{"formula": "Ag5Cu(010)", "sg": "Amm2, no. 38", "case": "slab thickness = 7.0 Å", "xc": "HSE12", "work function φ [eV]": 4.11}
{"formula": "La2Ag3InAl4", "sg": "P-4m2, no. 115", "case": "V_Ag^0 (5-fold site), 30-atom supercell, elemental reference states", "xc": "r²SCAN+rVV10+SOC", "remark": "doubtful: it includes the strain energy of another functional's geometry", "ΔE_f [eV]": 0.91}
{"formula": "BaSn2F5I", "sg": "Pmma, no. 51", "case": "V_Ba^0, 36-atom host supercell", "xc": "PBEsol", "remark": "doubtful: the moment doesn't fit the electron count, so bands are partly filled on this k-mesh", "M_tot per cell [Bohr magnetons]": 1.325, "highest spin moment of any atom [Bohr magnetons]": 0.227}
{"formula": "ScHf2Si2(100)", "sg": "P4/mbm, no. 127", "case": "slab thickness = 14.0 Å", "xc": "r²SCAN+SOC", "work function φ [eV]": 3.73}
{"formula": "Hf2S3Se", "sg": "Pm, no. 6", "xc": "LDA", "remark": "doubtful", "electron band mass [m_0]": 0.53}
{"formula": "Zr2Ni2Ag", "sg": "P4/mbm, no. 127", "case": "Co_Ni, on 1 of 12 sublattice sites", "xc": "HSE06", "remark": "doubtful: it includes the strain energy of another functional's geometry", "ΔE_sub [eV]": 0.84}
{"formula": "LaPd3RhHg", "sg": "R3m, no. 160", "xc": "r2SCAN", "V/N [Å³ per atom]": 18.5}
{"formula": "Ag2TeS2Se", "sg": "Cmc21, no. 36", "xc": "optB88-vdW", "electron band mass [m_0]": 1.17}
{"formula": "wolframite-type MgMoO4", "sg": "P2/c", "case": "(010) surface, 11.4 Å film", "xc": "WC", "remark": "doubtful: it includes the strain energy of another functional's geometry", "specific surface energy [J m-2]": 0.63}
{"formula": "Bi3TeSe3", "sg": "P21/m, no. 11", "xc": "MACE-MPA-0 (machine-learned potential)", "remark": "doubtful: it relaxed to a cell whose proportions differ from the given one's by over 8%", "V/N [Å³ per atom]": 33.8}
{"formula": "ScZnCrO4", "sg": "Imma", "xc": "HSE06", "theoretical widest band gap in the vicinity of the Fermi level [eV]": 4.434, "theoretical electronic gap between occupied and empty levels [eV]": 4.434, "highest spin moment of any atom [Bohr magnetons]": 2.604}
{"formula": "YbCu2Si2(100)", "sg": "I4/mmm, no. 139", "case": "slab thickness = 5.9 Å", "xc": "LDA", "density of states within about 0.2 eV of the Fermi energy [states/eV per atom]": 0.437}
{"formula": "Y2Fe3Al", "sg": "R-3m, no. 166", "case": "V_Y^0, 24-atom host supercell", "xc": "HSE12", "remark": "doubtful", "M_tot per cell [Bohr magnetons]": 29.42}
{"formula": "NbVO5", "sg": "Pnma, no. 62", "case": "Br_O (site 3 of 4), on 1 of 20 sublattice sites", "xc": "mBEEF", "theoretical widest band gap in the vicinity of the Fermi level [eV]": 2.207, "theoretical electronic gap between occupied and empty levels [eV]": 0.000}
{"formula": "Sc3Pd2Cu", "sg": "P-3m1", "case": "(10-10) surface, 4.0 Å film", "xc": "r2SCAN", "work function φ [eV]": 3.13}
{"formula": "SrV3O7", "sg": "Pmmn, no. 59", "case": "Bi_V (9-fold site), on 1 of 12 sublattice sites", "xc": "EV93", "M_tot per cell [Bohr magnetons]": 10, "highest spin moment of any atom [Bohr magnetons]": 0.997}
{"formula": "Sr6SiSn2", "sg": "P31m, no. 157", "case": "V_Sn^0, 27-atom supercell, elemental reference states", "xc": "HSE06", "remark": "doubtful: it includes the strain energy of another functional's geometry", "ΔE_f [eV]": 2.85}
{"formula": "CsNa2Bi", "sg": "R-3m", "case": "neutral Bi-on-Na antisite, 32-atom cell, from the pure elements", "xc": "MACE-MPA-0 (machine-learned potential)", "ΔE_f [eV]": 0.67}
{"formula": "CaLa2Ni4Ga2", "sg": "C2/m, no. 12", "xc": "N12", "density of states within about 0.4 eV of the Fermi energy [states/eV per atom]": 0.684}
{"formula": "Ni4Cu4Zn", "sg": "I4/mmm", "xc": "PBEsol", "softest optical mode frequency at q = 0 (negative if unstable) [cm^-1]": 157.2}
{"formula": "RbCa2Cl5", "sg": "Immm", "xc": "PET-OMAD-S+D3(BJ) (machine-learned potential)", "V/N [Å³ per atom]": 25.1}
{"formula": "TiAl3", "sg": "Fmmm", "xc": "EAM (force field)", "remark": "doubtful: it relaxed to a cell whose proportions differ from the given one's by over 8%", "V/N [Å³ per atom]": 17.1}
{"formula": "Fr2Ni3Te4", "sg": "Fmmm", "case": "(110) surface, 5.7 Å film", "xc": "r2SCAN", "specific surface energy [J m-2]": 0.49}
{"formula": "NaZnSb (sodium zinc antimonide)", "sg": "P4/nmm, no. 129", "case": "ε_biaxial = -1.5%, strain plane (001)", "xc": "PBEsol", "density of states within about 0.4 eV of the Fermi energy [states/eV per atom]": 0.116}
{"formula": "NaFeP", "sg": "P4/nmm", "case": "(101) surface, 9.8 Å film", "xc": "HSE06", "remark": "doubtful", "work function φ [eV]": 3.86}
{"formula": "Ta2Pt(101)", "sg": "I4/mmm, no. 139", "case": "slab thickness = 13.7 Å", "xc": "vdW-DF-C09", "remark": "doubtful: it includes the strain energy of another functional's geometry", "specific surface energy [J m-2]": 3.15}
{"formula": "MgTl2Cl4(010)", "sg": "C2/m, no. 12", "case": "slab thickness = 9.5 Å", "xc": "HISS", "remark": "doubtful: it includes the strain energy of another functional's geometry", "specific surface energy [J m-2]": 0.16}
{"formula": "CoPt2", "sg": "I41/amd", "case": "(001) surface, 17.2 Å film", "xc": "PBEsol", "magnetic moment [μB/atom]": 0.89}
{"formula": "FePd2Ni6(100)", "sg": "C2/m, no. 12", "case": "slab thickness = 10.2 Å", "xc": "EAM (force field)", "specific surface energy [J m-2]": 1.99}
{"formula": "SrCa3Zn", "sg": "Cm, no. 8", "xc": "r2SCAN", "V/N [Å³ per atom]": 38.5}
{"formula": "Zr2Nb", "case": "(100) surface slab, ~8 Å thick, outermost Nb replaced by Ta", "xc": "LDA", "work function φ [eV]": 3.60}
{"formula": "CaCu2O3", "sg": "Pmmn, no. 59", "case": "Cl_O (4-fold site), on 1 of 24 sublattice sites", "xc": "PBEsol+DMFT", "max. long-lived d moment (PM state) [Bohr magnetons]": 0.670, "max. instantaneous d moment [Bohr magnetons]": 0.934}